First-principles data

Ti–I pair (neutral atoms, isolated), lowest-energy electronic state found | scalar-relativistic r2SCAN | energy of the next electron configuration found above the lowest (0.25 Å apart) 0.55 eV | energy of the next electron configuration found above the lowest (0.3 Å apart) 0.87 eV | energy of the next electron configuration found above the lowest (0.35 Å apart) 0.82 eV | energy of the next electron configuration found above the lowest (0.4 Å apart) 0.10 eV | energy of the next electron configuration found above the lowest (0.6 Å apart) 0.52 eV | energy of the next electron configuration found above the lowest (0.7 Å apart) 0.45 eV
clean Si(001)-(2×1) surface, band of the wag of H bonded to two Si (mixed with the rock of SiH2 bonded to Ge and Si; wag of SiH2 bonded to Si; one mode per cell) at the reacting site after the step Si2H6(g) → Si2H5* + H* (at the two atoms of one dimer (bare Si and bare Ge)), cell area 2.4 nm² | r2SCAN+rVV10 (remark: the product may have lower forms) | share of the named motion in the band 27 %
polar orthorhombic (Pca21) HfO2 with Ce on 6.25% of the cation sites, (111) film at +3% biaxial strain, one quasi-random Hf30Ce2O64 cell, uniform polarization reversal with oxygen crossing the cation planes, through Pbcm | r2SCAN+rVV10 | volume per cation site (at the transition state) 34.15 Å³ | calculated band gap (at the transition state) 2.16 eV
SiO2/4H-SiC stack with (0001) and (000-1) interfaces (model 2), C atom (bonded to 3 Si at 1.99 to 2.00 Å; 0.0 Å from the defect's centre; 0.4 Å into the amorphous SiO2 from the interface at the Si face (0001) of 4H-SiC) at a C dangling bond (backed by three Si, a C adatom over a second-layer C) (charge 0; spin moment 1 μB; 0.4 Å into the amorphous SiO2 from the interface at the Si face (0001) of 4H-SiC) in a stack | r2SCAN ΔSCF on HSE06 geometries (remark: atoms' shifts narrowly missed their lab check; one small model of the interface; the mean of any spin-split line) | core-level C 1s binding-energy shift (relative to the same atom without the defect) 0.06 eV
W(110) (clean) vs. a-SiO2 (4.1 OH nm⁻²), initial uptake of HfCl4 after the inhibitor butyltrihydroxysilane (100 Pa; a layer with a one-molecule gap in each cell wherever it stays), at 10 Pa precursor | transition-state theory on optB88-vdW//r2SCAN+rVV10 (no better than guessing on published processes) (remark: r2SCAN+rVV10 missed its lab check on sticking probabilities; first steps on ideal surfaces, not a film's selectivity; one patch of a glass that a learned potential made; the slab has a lower form; this approach missed its lab check on selectivity; uptake on SiO2 may be too high; uptake on W(110) is rough) | log10 of the uptake rate on W(110) over that on SiO2 (250 °C) -6.9 | log10 of the uptake rate on W(110) over that on SiO2 (350 °C) -6.7
splitting of CHCCHCHC* into co-products CCHCHC* and CH* on the (111) face of iridium | harmonic transition-state theory on rev-vdW-DF2 (remark: this method missed its lab check on barriers; no saddle, as the path falls straight to the products) | log10 of the forward rate constant in s⁻¹ (200 °C) 3.3 | log10 of the forward rate constant in s⁻¹ (300 °C) 4.9 | log10 of the forward rate constant in s⁻¹ (400 °C) 6.1 | log10 of the backward rate constant in s⁻¹ (300 °C, per site at unit coverages) 0.8
substitutional S at the Ru site of the Σ5 (210)[001] symmetric tilt grain boundary in CsCl-type RuAl, solute at the most compressed Ru site of the GB, 1 atom per 1.19 nm² | r²SCAN (remark: not checked against measurements) | segregation energy from a substitutional site in bulk RuAl (negative if bound) -0.14 eV
beta-Si3N4, phosphorus at the nitrogen position, 1E20/cm³ uncharged P substituting for 6h N, relaxed off-site, avg. over all directions | r2SCAN + T-matrix and Boltzmann transport (remark: this method missed its lab check; may not be converged in the phonon mesh; this method makes the pure crystal's conductivity far too high) | lattice thermal conductivity at 300 K (free paths limited by boundaries to 20 nm) 18.8 W/(m K) | lattice thermal conductivity at 300 K (free paths limited by boundaries to 100 nm) 37.4 W/(m K) | lattice thermal conductivity at 300 K (free paths limited by boundaries to 1000 nm) 66.9 W/(m K)
an isolated pair of neutral S and Ti atoms, lowest electronic state found, relative to the separate atoms | scalar-relativistic CCSD(T) (remark: not checked against measurements) | interaction energy (0.15 Å apart) 12027.5 eV | interaction energy (0.2 Å apart) 6899.4 eV | interaction energy (0.25 Å apart) 4417.5 eV | interaction energy (0.3 Å apart) 2969.6 eV | interaction energy (0.35 Å apart) 2024.1 eV | interaction energy (0.4 Å apart) 1427.0 eV
hydroxylated m-HfO2(-111) with 2.3 terminal and 2.3 bridging OH groups per nm², reaction O-H* + SiMe3(NEt2) → O-SiMe3* + HNEt2 (first ligand exchange), 1.31 nm² surface cell | HSE06-D3(BJ)//r2SCAN+rVV10 (remark: r2SCAN+rVV10 missed its lab check on barriers; a lower path may exist) | activation barrier (from the adsorbed state) 0.86 eV | transition-state energy (relative to the separated reactants) -0.34 eV | reverse barrier (from the adsorbed products) 1.17 eV | overall barrier (largest rise from any state to a later one, desorption included) 0.86 eV
amorphous SiO2 with 4.1 OH per 100 Å² of surface, reaction O-H* + Ru(EtCp)2 → O-Ru(EtCp)* + EtCpH (Ru(EtCp)2 = bis(ethylcyclopentadienyl)ruthenium) at a full inhibitor layer of tris(dimethylamino)(methyl)silane (bound by SiMe(NMe2)3 + H* → SiC5H15N2* + C2H7N; 1.4 per nm²), 1.45 nm² supercell, gas pressure 10 Pa | transition-state theory on optB88-vdW//r2SCAN+rVV10 (remark: not checked against measurements; one patch of a glass that a learned potential made; the product can fall back, so it assumes a further step that takes 1 s; the slab has a lower form; with estimated vibrations) | log10 of the net rate per site in s⁻¹, ignoring competing reactions (150 °C) -20.6 | log10 of the net rate per site in s⁻¹, ignoring competing reactions (250 °C) -17.0 | log10 of the net rate per site in s⁻¹, ignoring competing reactions (350 °C) -14.3
HfO2 (Pca2₁) doped with Ti at 3.12% of the cation sublattice, 0 GPa, Hf31TiO64 quasirandom supercell, single configuration | HSE06 (remark: not checked against measurements) | Hill bulk modulus 202 GPa | Hill shear modulus 115 GPa
phosphosilicate glass with one P to eight Si (modelled as Si32P4O74), reaction Si-O + H2O → Si-OH + H-O of one molecule with one Si-O bond, at one 1.65 Å bond picked for a low product, with the attacked Si bonded to 4 O, and the leaving O to 1 P and 1 Si at an angle of 130° to the bond | r2SCAN+rVV10 (remark: this method missed its lab check on reaction energies; the glass is a bond-switching model) | reaction energy (from the free gas and the empty glass, negative if favourable) -0.87 eV
V_O at the 180° domain wall parallel to (100) in the polar orthorhombic Pca2₁ phase of Hf0.5Zr0.5O2, wall retaining the tetragonal pattern and polar-layer alignment, layer-by-layer cation order along [001], q = +2, defect at reduced coordinates (0.25, 0.25, 0.25) of the nonpolar parent structure, 4-fold oxygen site, 51 Å² of wall per defect | LDA on r2SCAN+rVV10 geometries (remark: not checked against measurements; the periodic cell distorts the wall's potential step; uncorrected for its images' field, which can attract the wall) | size of its energy difference between the two domains 0.070 eV
low-density a-InGaZnO4 (ρ = 4.75 g/cm³), quenched sample no. 5, free of defects | r2SCAN ΔSCF (remark: such values missed their lab check; a learned potential made the glass) | change in the mean binding-energy difference O 1s less In 3d (relative to crystalline In2O3) 0.17 eV | change in the mean binding-energy difference O 1s less Ga 2p (relative to crystalline β-Ga2O3) -0.15 eV | change in the mean binding-energy difference O 1s less Zn 2p (relative to crystalline ZnO) -0.22 eV
Al2O3 (amorphous, surface OH: 7.2 nm⁻²), band of the bend of OH bonded to Al (mixed with the Al-O stretch of OH bonded to Al; the higher in wavenumber of 2 such; 2 modes per cell), cell area 1.1 nm² | PBEsol (remark: such values missed their lab check in r2SCAN+rVV10; one small patch, and a learned potential made the glass) | harmonic wavenumber (intensity-weighted mean) 731 cm-1
slab model of the orthorhombic Pca21 ZrO2 (010) surface (free-standing, 6 cation layers), polar along c, each face carrying 3 H2O per 27 Å² surface cell | r2SCAN on r2SCAN+rVV10 geometries (remark: the same calculation in r2SCAN+rVV10 missed its lab check) | surface energy (mean of both faces, relative to the crystal and free H2O at 0 K) -0.51 J/m² | energy change from the bare film (per H2O taken up, negative if favorable) -1.323 eV
bare Ru(0001), reaction HBpin → B(pin)* + H* (HBpin = pinacolborane), 1.01 nm² cell | optB88-vdW//r2SCAN+rVV10 (remark: r2SCAN+rVV10 missed its lab check on barriers; a higher saddle may lie on the way) | transition-state energy (relative to the separated reactants) -1.46 eV | largest barrier from a minimum on the path itself 0.02 eV
dissociation of gaseous Ru(CO)2(PF3) into Ru(CO)2 and PF3 | B2GP-PLYP-D3(BJ)//ωB97X-D3(BJ) (remark: not checked against measurements) | bond dissociation energy at 0 K 1.70 eV
atomic O adsorbed on bare Co(0001), coverage 1.19 per nm² | rev-vdW-DF2 | shortest bond from adsorbate O to surface Co 1.85 Å
Ta–O bond cleavage in TaO(OH)2-OTaO(OH)2 (a cluster model of Ta2O5) by OH⁻ in aqueous solution, 3 additional explicit water molecules, 1 M etchant, hydrolysis | LC-ωPBE-D3(BJ)/SMD//B3LYP-D4 (remark: this method missed its lab check; includes the metal's uptake of water; the metal may hold too few waters; forms with a further bridge, which can be much lower, were left out) | Gibbs energy of the reactant complex relative to the separated reactants (25 °C) -119.0 kJ/mol | Gibbs energy of the transition state relative to the separated reactants (Ta-O breaks, 25 °C) -40.3 kJ/mol | Gibbs energy of the product complex relative to the separated reactants (25 °C) -58.0 kJ/mol
gas-phase dissociative electron attachment e⁻ + ZnMe(OtBu) → ZnMe⁻ + OtBu | PBE0-D3(BJ)//ωB97X-D3(BJ) (remark: not checked against measurements) | thermochemical threshold energy at 0 K 2.90 eV
Ni3Sn-type La3Al (P63/mmc), r2SCAN structure | r2SCAN + SOC + Boltzmann transport with a constant mean free path (remark: the same calculation in r2SCAN missed its lab check) | apparent carrier density from the size of the mean Hall coefficient at 295 K 5.63 ×10²² cm⁻³ | Hall mobility at 295 K per nm of mean free path 0.726 cm²/(V s)
Co–Mo pair (neutral atoms, isolated), spin-polarized (unrestricted), lowest state found | scalar-relativistic r2SCAN | net number of unpaired spins (0.6 Å apart) 5 | net number of unpaired spins (0.7 Å apart) 3 | net number of unpaired spins (0.8 Å apart) 3 | net number of unpaired spins (0.9 Å apart) 3 | net number of unpaired spins (1 Å apart) 3 | net number of unpaired spins (1.1 Å apart) 3
cubic In2O3, nitrogen at the oxygen position, charge +3, spin 1, about C1 symmetry, nucleus: O with 4 In at 2.15 to 2.25 Å, 2.86 Å from the atom with the most spin | HSE06 | principal ¹⁷O hyperfine value (smallest in size) -0.63 MHz | principal ¹⁷O hyperfine value (middle in size) -1.96 MHz | principal ¹⁷O hyperfine value (largest in size) -7.90 MHz | core-polarization part of the isotropic ¹⁷O hyperfine coupling 2.22 MHz
a free-standing (100) film of 6 cation layers cut from rutile (P42/mnm) SnO2, in-plane lattice relaxed, with areas as cut, bare | r2SCAN+rVV10 (remark: not checked against measurements; the k-mesh can miss a band edge) | ionisation energy (mean of both faces) 8.54 eV | electron affinity (mean of both faces) 6.31 eV | calculated band gap (counting any surface states) 2.22 eV
Mn at the coincidence interface of Ru(0001) with N-terminated TiN(111), one solute atom per 1.01 nm², matched at 16:13 surface cells, rotated by 13.9°, TiN strained by 0.3% and 0.3% | RPBE (remark: not checked against measurements; an idealized interface, with no sites tried inside the TiN) | segregation energy from a substitutional site in bulk Ru (negative if bound) (most stable site) -0.79 eV
amorphous indium-zinc oxide (1:1 In:Zn), In atom (bonded to 6 O at 2.10 to 2.36 Å), quenched sample no. 1, free of defects | r²SCAN (remark: such values missed their lab check, which had only other elements; a learned potential made the glass; the sign means little, as η is near 1) | quadrupole coupling C_Q of ¹¹⁵In 157 MHz | field-gradient asymmetry η 0.95
a-SiCN:H with 39 at.% H (modeled as Si36N22C28H54), reaction Si-N + H2 → Si-H + H-N of one molecule with one Si-N bond, at one 1.78 Å bond picked as typical, with the attacked Si bonded to 3 N and 1 C, and the leaving N to 3 Si at angles of 120° and 125° to the bond, at the transition state | r2SCAN+rVV10 (remark: the glass is a bond-switching model; other bonds change too; the highest of 3 saddles; a higher saddle may lie on the way) | imaginary wavenumber with the rest of the glass held still 949 cm-1 | distance from the attacked Si to the leaving N 1.84 Å | distance from the attacked Si to the molecule's attacking H 2.81 Å | distance from the molecule's attacking H to the transferred H 1.06 Å | distance from the leaving N to the transferred H 1.26 Å
Si on an outer site of N in free-standing monolayer WSi2N4 | r2SCAN+rVV10 (remark: a shallow level, mostly set by the cell's size; depends on the cell's size; such values missed their lab check) | transition level above valence band (0/-1) 0.38 eV | transition level below conduction band (0/-1) 1.86 eV | transition level relative to the vacuum level (0/-1) -4.84 eV
reaction [Hf(OH)6]²⁻ + C2H5NO2 ⇌ [Hf(C2H4NO2)(OH)5]²⁻ + H2O in aqueous solution, ligand, in any protonation state: glycinate | PBE0-D3(BJ)/SMD//B3LYP-D4 with 12 explicit outer waters (remark: not checked against measurements, and ωB97M-V/SMD's mean absolute error on binding constants is 1.8 log units; a structure keeps a stray imaginary mode) | log10 of the equilibrium constant at 25 °C 3.3
gaseous Cu(acac)⁺, doublet, cation of: (acetylacetonato)copper | ωB97X-D3(BJ) | Hirshfeld charge on the Cu atom 0.86 e | Hirshfeld charge on the acetylacetonato ligand 0.14 e | Hirshfeld spin population on the Cu atom 0.54 | Hirshfeld spin population on the acetylacetonato ligand 0.46